Simulation summary

Hf2Ni3Rh3 (Pmmm), (001) facet, NiRh termination above HfNi by r²SCAN → E_vac − EF 4.5 eV
half-Heusler ScAuSn (F-43m), (110) facet, ScAuSn termination above ScAuSn by r²SCAN → E_vac − EF 4.2 eV